First-principles data

- PtCs3O4(100) surface (space group I4/mmm, no. 139), 10.1 Å thick film: SOGGA (remark: doubtful: it includes the strain energy of another functional's geometry) surface energy 0.42 J/m²
- AgPtRu2(11-20) surface (space group R3m, no. 160), 8.1 Å thick film: HSE (remark: doubtful: it includes the strain energy of another functional's geometry) surface energy 2.17 J/m²
- bcc sodium(111) surface, 9.6 Å thick film: HSE (remark: doubtful: it includes the strain energy of another functional's geometry) surface energy 0.26 J/m²; vs observed: Na (bcc, Im-3m): mean surface energy 0.273 J/m² (polycrystal, ultrasonic measurement)
- Rh6Mg5Si(010) surface (space group Cmmm, no. 65), 12.9 Å thick film: SevenNet-0 (machine-learned potential) surface energy 1.76 J/m²
- Si2C (space group I-4m2), (100) surface, 6.5 Å film: non-SCC DFTB (tight binding) surface energy 1.62 J/m²
- AlY2(001) surface (space group Pnma, no. 62), 18.7 Å thick film: mBEEF (remark: doubtful: it includes the strain energy of another functional's geometry) surface energy 1.23 J/m²
- BiFr2F6(10-10) surface (space group P-3m1, no. 164), 11.4 Å thick film: r²SCAN-L (remark: doubtful: it includes the strain energy of another functional's geometry) surface energy 0.17 J/m²
- Ba6O5F(010) surface (space group C2/m, no. 12), 11.6 Å thick film: HSE (remark: doubtful: it includes the strain energy of another functional's geometry) surface energy 0.73 J/m²
- TiWSiC3(11-20) surface (space group P3m1, no. 156), 7.9 Å thick film: r²SCAN surface energy 1.99 J/m²
- hcp Au (space group P63/mmc), (11-20) surface, 5.7 Å film: r²SCAN (remark: doubtful) surface energy 1.00 J/m²; vs observed: Au (Fm-3m): mean surface energy 1.4 J/m² (solid-vapor)
- NbTiSb(100) surface (space group I4mm, no. 107), 3.5 Å thick film: r²SCAN surface energy 1.74 J/m²
- HgAg2SiSe3Te(010) surface (space group Cm, no. 8), 12.5 Å thick film: PET-OMAD-S (machine-learned potential) surface energy 0.29 J/m²